DFT results

[DFT-r2SCAN] tetragonal Y2CuAu4Ga3 (space group #115): 4d-projected electron count per Y site in the occupied bands = 2.0, Y 4d-band center vs. EF (occupied states) = -2.42 eV, 3d-projected electron count per Cu site in the occupied bands = 9.7, Cu 3d-band center vs. EF (occupied states) = -2.54 eV, 5d-projected electron count per Au site in the occupied bands = 9.5, Au 5d-band center vs. EF (occupied states) = -5.28 eV
[DFT-r2SCAN] triclinic Pr2MoTe4O14 (space group #2): conduction-band effective mass = 2.00 m_0
[DFT-r2SCAN] tetragonal Ti2PtAu (space group #123): Vzz(Ti) = 1.55 ×10²¹ V/m², asymmetry parameter η of the Ti EFG tensor = 0.00, Ti quadrupolar coupling magnitude = 9.23 MHz, highest pure quadrupole resonance frequency of titanium = 1.98 MHz
[DFT-r2SCAN] rhombohedral RbZn4Sb3O12 (space group #146): atomic volume = 13 Å3/atom
[DFT-r2SCAN] tetragonal Zr4InBi2 (space group #122): unscreened free-electron (Drude) plasma energy = 2.18 eV, lowest plasmon excitation energy = 16.02 eV, opaque-surface solar absorptance α_sol = 48 %, VLT (10 nm film) = 30 %, hyperbolic window width = 0.00 eV, mean ε2 over 800–2500 nm (interband only, no Drude term) = 33
[r2SCAN + SOC] monoclinic Fe2SnI8 (space group #12): MAE density = 0.20 MJ/m³, magnetic anisotropy energy (MAE) = 0.28 meV per magnetic atom
[r2SCAN+rVV10] orthorhombic BaNiNpSe3 (space group #63): electronic density of states N(EF) with SO coupling = 0.44 per eV per atom
[DFT-r2SCAN] ScTi2NiIr2Al3 (space group Amm2): elastic constant C11 = 218 GPa, elastic constant C12 = 122 GPa, elastic constant C13 = 127 GPa, elastic constant C22 = 276 GPa, elastic constant C23 = 118 GPa, elastic constant C33 = 269 GPa
[r2SCAN+rVV10] orthorhombic Ba2SnSe3F2 (space group #62): VB1–VB2 splitting = 0.00 eV
[r2SCAN+rVV10 shifted to the HSE06 gap] monoclinic BS2F3 (space group #15): calculated absorption edge offset above Eg = 0.00 eV, threshold energy for direct absorption of 10 per micrometer = 3.41 eV, α_dir(589 nm) = 0.00 per μm, theoretical maximum power conversion efficiency of a 0.5 μm thick solar cell from direct absorption = 1.9 %
[DFT-r2SCAN] tetragonal CePt2Sn2 (space group #129): mass density = 11.3 g cm⁻³
[DFT-r2SCAN] orthorhombic Ag2BiO3 (space group #52): imaginary part of the interband dielectric function at 3 eV = 5.0, imaginary part of the interband dielectric function at 5 eV = 4.9
[DFT-r2SCAN] monoclinic Rb2PbCeO4 (space group #10): E_form = -2.2 eV atom⁻¹
[DFT-r2SCAN] NdVGe3 (space group P63/mmc): volume-normalized absorption cross section of a small nanosphere in water (400–700 nm) = 8.0 μm²/μm³, volume-normalized absorption cross section of a small nanosphere in water (700–1350 nm) = 2.4 μm²/μm³
[DFT-r2SCAN] KSmHP3O10 (space group P-1): hole effective mass at 9° from the a axis = 4.4 m_0, m* of holes at 15° from the normal to (001) = 10 m_0, mh* (9° from b*) = 16 m_0
[r2SCAN+U] monoclinic Ag3CoF6 (space group #14): bulk modulus B = 63 GPa
[DFT-r2SCAN] tetragonal Fe7Co (space group #123): magnetic moment = 2.5 Bohr magnetons per atom
[DFT-r2SCAN] triclinic Rh4IrPt5 (space group #2): 4d-projected electron count per Rh site in the occupied bands = 8.2, Rh 4d-band center vs. EF (occupied states) = -2.90 eV, 5d-projected electron count per Ir site in the occupied bands = 7.8, Ir 5d-band center vs. EF (occupied states) = -3.60 eV, 5d-projected electron count per Pt site in the occupied bands = 8.8, Pt 5d-band center vs. EF (occupied states) = -3.87 eV
[DFT-r2SCAN] trigonal Co2PtSb6 (space group #162): mean ε2 over 800–2500 nm (interband only, no Drude term) = 20
[r2SCAN+U] monoclinic Li2VO2F2 (space group #8): electron DOS effective mass = 7.7 m_0, effective density of states in the conduction band at 300 K = 5.4e+20 cm⁻³, energy difference from the first conduction band to the next with the same spin = 0.62 eV, energy separation to the opposite-spin conduction band minimum = 0.60 eV, effective hole mass = 8.0 m_0, valence band DOS mass = 5.8 m_0
[DFT-r2SCAN] cubic Zr6AgIn (space group #200): R(450 nm) = 61 %, R(550 nm) = 63 %, R(633 nm) = 72 %, R(650 nm) = 71 %
[r2SCAN+rVV10] monoclinic C15H12S8 (space group #14): calculated smallest valence-to-conduction band separation at the same k-point = 1.80 eV
[DFT-r2SCAN] tetragonal La2Rh5SnB2 (space group #127): spectral position of the reflectivity minimum = 690 nm, dip reflectance = 41 %
[DFT-r2SCAN] monoclinic Ti6TaIn3 (space group #11): minimum titanium–tantalum bond distance d_min = 2.75 Å, distance between nearest titanium atoms = 2.79 Å, minimum titanium–indium bond distance d_min = 2.82 Å